At the PET-OMAD-S (machine-learned potential) level, the (10-10) surface of Mg2Ga (space group P-62m) (20.1 Å film) shows a surface energy σ of 0.76 J/m².
At the r²SCAN level, the (001) surface of Y3Ge2Si2 (space group C2/m) (20.0 Å film) shows a surface energy σ of 1.02 J/m².
At the GGA-PBEsol level, BiGeNaTe3(11-20) surface (space group P3m1, No. 156) (10.8 Å film) shows a surface energy σ of 0.41 J/m².
At the r²SCAN+rVV10 level, CoNi2Si6(100) surface (space group C2/m, No. 12) (7.6 Å film) (remark: doubtful: it includes the strain energy of another functional's geometry) shows a surface energy σ of 1.79 J/m².
At the HSE level, K2O4OsRb(100) surface (space group I-4m2, No. 119) (12.7 Å film) (remark: doubtful: it includes the strain energy of another functional's geometry) shows a surface energy σ of 0.26 J/m².
At the HSE level, PdSi2Zr2(100) surface (space group Immm, No. 71) (5.7 Å film) (remark: doubtful: it includes the strain energy of another functional's geometry) shows a surface energy σ of 2.24 J/m².
According to HISS, Ag7Cu2(10-11) surface (space group R-3, No. 148) (8.3 Å film) (remark: doubtful: it includes the strain energy of another functional's geometry) has a surface energy σ of 1.01 J/m².
At the HSE level, Mo3Ta4(100) surface (space group C2/m, No. 12) (10.1 Å film) (remark: doubtful: it includes the strain energy of another functional's geometry) shows a surface energy σ of 3.08 J/m².
At the r²SCAN level, Br6Rb2Re(110) surface (space group Fm-3m, No. 225) (11.1 Å film) (remark: not the ground state) shows a surface energy σ of 0.11 J/m².
According to HISS, ordered In0.8Ga0.2Te0.6Se0.4(11-20) surface (space group R-3m, No. 166) (8.4 Å film) (remark: doubtful: it includes the strain energy of another functional's geometry) has a surface energy σ of 0.16 J/m².
At the r²SCAN level, ordered Cs0.5Rb0.5YSe2(11-20) surface (space group P-6m2, No. 187) (10.4 Å film) shows a surface energy σ of 0.56 J/m².
At the r²SCAN level, the (100) surface of ScRh2Si (space group I4/mmm) (6.2 Å film) shows a surface energy σ of 1.76 J/m².
At the BLYP level, AlCoLa2O6(11-20) surface (space group R-3, No. 148) (8.0 Å film) (remark: doubtful: it includes the strain energy of another functional's geometry) shows a surface energy σ of 1.11 J/m².
According to GAM, Ir4NiY5(110) surface (space group P4/mmm, No. 123) (7.1 Å film) (remark: doubtful: it includes the strain energy of another functional's geometry) has a surface energy σ of 1.38 J/m².
At the HSE level, GeNi5(100) surface (space group C2/m, No. 12) (3.7 Å film) (remark: doubtful: it includes the strain energy of another functional's geometry) shows a surface energy σ of 1.67 J/m².
According to GAM, Au2Zn3(11-20) surface (space group P-3m1, No. 164) (8.6 Å film) (remark: doubtful: it includes the strain energy of another functional's geometry) has a surface energy σ of 0.55 J/m².
At the HISS level, GaMgRu(100) surface (space group Amm2, No. 38) (6.3 Å film) (remark: doubtful: it includes the strain energy of another functional's geometry) shows a surface energy σ of 1.52 J/m².
At the GGA-PBEsol level, the (110) surface of ZrAu2Ga (space group Fm-3m) (4.6 Å film) shows a surface energy σ of 1.19 J/m².
At the mBEEF level, the (110) surface of PdCd (space group P4/mmm) (6.4 Å film) (remark: doubtful: it includes the strain energy of another functional's geometry) shows a surface energy σ of 0.95 J/m².
At the DFT-LDA level, CaPt2ScTi(100) surface (space group I-4m2, No. 119) (8.7 Å film) (remark: doubtful: it includes the strain energy of another functional's geometry) shows a surface energy σ of 1.47 J/m².
At the MACE-MPA-0 (machine-learned potential) level, InPRb(010) surface (space group C2/m, No. 12) (8.3 Å film) shows a surface energy σ of 0.36 J/m².
At the DFT-LDA level, PdTi(010) surface (space group P21/m, No. 11) (13.6 Å film) (remark: doubtful: it includes the strain energy of another functional's geometry) shows a surface energy σ of 2.18 J/m².
According to GGA-PBEsol, Au2Sn2Sr(010) surface (space group P21/m, No. 11) (9.2 Å film) (remark: doubtful: the cells may differ in a second way, such as a distortion that only some of them made, so their differences needn't come from the stated change) has a surface energy σ of 0.72 J/m².
At the r²SCAN level, the (100) surface of SrRuIrSi2 (space group I-4m2) (6.2 Å film) shows a surface energy σ of 1.88 J/m².